Computed values

According to r²SCAN, an O atom (bonded to 1 In, 1 Ga and 2 Zn; 3.53 Å from the defect) at interstitial H (charge +1; as a hydroxyl; nearest metals In at 2.4 Å, In at 2.6 Å, Zn at 2.8 Å, Zn at 2.8 Å and Ga at 2.8 Å) in non-crystalline InGaZnO4 formed by cooling at 270 kelvin per picosecond (remark: not checked against measurements; a learned potential made the glass; without the cell's charged background, about 0.2 eV higher per unit of positive charge; with the core hole its sign may differ) has an O 1s XPS binding energy shift (initial-state approximation) referenced to the mean of all O sites in the defect-free film of 0.12 eV and a defect-induced initial-state shift in the O 1s binding energy of the same atom of 0.03 eV.